Calculated properties

Cu (100)/Ca₂Si (011) contact, lattice match 3 by r2SCAN+rVV10 with HSE06 band edges (remark: this method failed a lab check: a barrier's change between two metals on one substrate) -> electron barrier 0.289 eV, hole barrier 0.387 eV
HoMg (110)/IrF₃ (01-12) contact by r2SCAN+rVV10 with HSE06 band edges (remark: this method failed a lab check: a barrier's change between two metals on one substrate; 4f levels left out) -> electron barrier 2.36 eV, hole barrier 0.869 eV
NbRu (101)/PbBrF (001) contact by r2SCAN+rVV10 with HSE06 band edges (remark: this method failed a lab check: a barrier's change between two metals on one substrate) -> electron barrier 0.279 eV, hole barrier 2.98 eV
Nb₂AlC (0001)/LiF (100) contact, lattice match 2 by r2SCAN+rVV10 with HSE06 band edges (remark: this method failed a lab check: a barrier's change between two metals on one substrate) -> electron barrier 4.43 eV, hole barrier 7.41 eV
YAs/CdTe (110) interface by r2SCAN with HSE06 band edges (remark: this method failed a lab check: a barrier's change between two contacts on one III–V crystal; this method failed a lab check: a barrier's change between two nitrides or other such compounds on Si or Ge) -> electron barrier 0.0822 eV, hole barrier 1.16 eV
Ag (110)/CuInO₂ (01-12) contact by r2SCAN+rVV10 with HSE06 band edges (remark: this method failed a lab check: a barrier's change between two metals on one substrate) -> electron barrier 0.401 eV, hole barrier 1.29 eV
Im-3m Ta(110) on P6322 CaTa4O11(11-20) by r2SCAN+rVV10 with HSE06 band edges (remark: this method failed a lab check: a barrier's change between two metals on one substrate) -> electron barrier 0.914 eV, hole barrier 4.04 eV
HfN (100)/FeF₂ (001) contact by r2SCAN+rVV10 with HSE06 band edges (remark: this method failed a lab check: a barrier's change between two metals on one substrate) -> electron barrier 1.78 eV, hole barrier 1.93 eV
Au (111)/BaF₂ (111) contact by r2SCAN+rVV10 with HSE06 band edges (remark: this method failed a lab check: a barrier's change between two metals on one substrate) -> electron barrier 4.32 eV, hole barrier 4.51 eV
Pmmn TaNi3(010) on Fm-3m MnO(100) by r2SCAN+rVV10 with HSE06 band edges (remark: this method failed a lab check: a barrier's change between two metals on one substrate) -> electron barrier 0.817 eV, hole barrier 2.19 eV
A15 W (110)/cubic SrZrO₃ (110) contact by r2SCAN+rVV10 with HSE06 band edges (remark: this method failed a lab check: a barrier's change between two metals on one substrate) -> electron barrier 1.14 eV, hole barrier 3.71 eV
Ni₂Si (100)/SrSiO₃ (11-1) contact by r2SCAN+rVV10 with HSE06 band edges (remark: this method failed a lab check: a barrier's change between two metals on one substrate) -> electron barrier 2.20 eV, hole barrier 4.26 eV